Calculated properties

r²SCAN run on CrISe (P21/m) finished: calculated band-gap energy = 0.90 eV
r²SCAN run on Ag4Ge2HgS7 (Cc), Pt-on-Ag substitution (site 4 of 4), sublattice concentration 1/8 finished: substitution energy E_sub = 1.41 eV
HSE run on Rh8Sb2Zr (Immm) finished: density of states N(E) averaged over approximately E_F ± 0.4 eV = 0.516 states/eV per atom
r2SCAN+SOC run on SbSeZr (C2/m) finished: density of states N(E) averaged over approximately E_F ± 0.4 eV = 0.204 states/eV per atom
r2SCAN+D3(BJ) run on Ga2Se4Te (C2/m) finished: volume per atom = 26.3 Å^3/atom
TM run on Li4SrBi2 (R-3m), neutral Sr vacancy, 49-atom cell, from the pure elements (remark: doubtful: it includes the strain energy of another functional's geometry) finished: formation enthalpy = 3.65 eV
r²SCAN run on ZnCdW2Se8 (P2) finished: reflectivity at 589 nm = 52.40 %, refractive index n (λ = 589 nm) = 2.317, Im(ñ) at 589 nm = 2.910, refractive index n (λ = 193 nm) = 1.844, Im(ñ) at 193 nm = 1.460
MS-PBEl run on AsBa4Bi2H4Mg4Sb (Pm) finished: direction-averaged hole mass m_h (harmonic mean) = 0.451 m_e, enthalpy of mixing ΔH_mix from the P21/m end members Ba2Mg2BiSbH2 and Ba2Mg2BiAsH2 = 2.163 meV/atom
r²SCAN run on Au2Ga2MgSr (P-3m1), (10-10) surface, film thickness 3.9 Å finished: specific surface energy = 1.06 J/m²
HSE run on Al4Co2CuRu (I4/mmm), (100) surface, film thickness 3.9 Å finished: work function = 4.74 eV
LDA run on PdAu5InSb (Amm2) finished: density of states N(E) averaged over approximately E_F ± 0.4 eV = 0.328 states/eV per atom
WC run on Y2Pd6P3 (P31m), neutral P interstitial, 33-atom cell, from the pure elements (remark: doubtful: it includes the strain energy of another functional's geometry) finished: formation enthalpy = -0.32 eV
EAM (force field) run on Al2Co3Cu2 (R3m) finished: G_Hill = 35.45 GPa, Young's modulus E in the Hill approximation = 93.97 GPa, elastic stiffness constant C11 = 144.4 GPa, elastic stiffness constant C12 = 65.26 GPa, elastic stiffness constant C13 = 54.16 GPa, elastic stiffness constant C33 = 172.1 GPa
r²SCAN run on A15 AuV3 finished: density of states N(E) averaged over approximately E_F ± 0.4 eV = 1.333 states/eV per atom
GGA-PBEsol run on O7Ru2Sr2 (I41/amd), N-on-O substitution (next to 4 Sr), sublattice concentration 1/28 (remark: doubtful) finished: net spin magnetisation per cell = 2.355 Bohr magnetons
HSE run on Br6CrMgRb (P312), (11-20) surface, film thickness 13.3 Å finished: EA = 5.01 eV
r²SCAN run on Ni2Ti3W (P4/mmm), (110) surface, film thickness 8.7 Å finished: density of states N(E) averaged over approximately E_F ± 0.2 eV = 1.240 states/eV per atom
HISS run on Ca2Mg3Y (P4/mmm), (110) surface, film thickness 5.4 Å finished: calculated band-gap energy = 0.00 eV
HSE run on NiPV6 (P3) (remark: doubtful: it includes the strain energy of another functional's geometry) finished: enthalpy of formation = -0.43 eV per atom
r2SCAN+SOC run on Ba2In6Sn (P-3m1) (remark: doubtful: it includes the strain energy of another functional's geometry) finished: enthalpy of formation = -0.47 eV per atom
HSE03 run on CNTa2 (Cmc21), (110) surface, film thickness 8.2 Å finished: density of states N(E) averaged over approximately E_F ± 0.2 eV = 0.257 states/eV per atom
r2SCAN+D3(BJ) run on Ba3MoO6 (C2/m) finished: average electron effective mass = 0.87 m_e
LDA run on LaPPd2Sb (P4/nmm), (100) surface, film thickness 4.5 Å finished: work function = 4.57 eV
GGA-PBEsol run on TiCo4Ge6, (100) film, about 9 Å thick (on the ordered crystal's own axes) finished: cell length a = 6.066 angstrom, b lattice parameter = 8.483 angstrom, mean distance to the closest neighbouring atom = 2.318 angstrom, thickness between the outermost atoms = 8.071 angstrom
GGA-PBEsol run on Ag3Cu (R-3m), (11-20) surface, 5.6 Å film finished: work function = 4.30 eV
GGA-PBEsol run on Co2SiZn, thin (110)-oriented layer, about 11 Å thick, orientation given in the ordered crystal's axes, with iridium in place of the outermost cobalt finished: work function = 4.96 eV
HSE run on Si, F at a substitutional site, sublattice concentration 1/32 finished: calculated largest energy gap near the Fermi level = 0.572 eV, calculated occupied-unoccupied gap = 0.572 eV, net spin magnetisation per cell = 1 Bohr magnetons, maximum spin magnetic moment on a single atom = 0.236 Bohr magnetons; vs measured: undoped Si (diamond, Fd-3m): band gap = 1.11 eV (298 K)
GGA-PBEsol run on Cr2NPtW (P4/mmm), neutral vacancy on the Cr sublattice, 40-atom supercell (remark: doubtful) finished: net spin magnetisation per cell = 1.401 Bohr magnetons
PBEsol+D3(BJ) run on Ga4SSeTe2, neutral vacancy on the Ga sublattice (site 7 of 8) in a sheet, 32-atom supercell (remark: doubtful) finished: work function = 5.49 eV
vdW-DF-cx run on NbTi (P4/mmm), (110) surface, film thickness 14.5 Å finished: work function = 4.75 eV
r²SCAN run on Al6PdSr2Zn (R-3), Pb-on-Al substitution, sublattice concentration 1/24 finished: cell length a = 6.640 angstrom, c lattice constant = 17.44 angstrom, average distance from the dopant site to its 7 nearest neighbors = 2.949 angstrom, ΔV_atom/V_atom = 1.650 %
GGA-PBEsol run on AgAs4Ca2Pd3 (P-4m2), neutral As-on-Ag antisite, 40-atom simulation cell, with respect to the elemental phases finished: formation enthalpy = 0.78 eV